With DFT (r2SCAN), we obtain for (100) cleavage through a layer of substitutional Cu on Mo sites in Mo (molybdenum) (Im-3m) (Cu areal density 2.52 nm⁻², i.e. 1 per 4 in-plane primitive cells, uncharged cell, interlayer spacing 1.58 Å at the cut) (remark: this method missed its lab check; r2SCAN probably overstates the clean faces' magnetism) a segregation energy per Cu atom from the bulk to the relaxed fracture surface (negative for an embrittler) of -1.94 eV and a relative change in relaxed W_sep vs. the pure crystal of -11.5 %.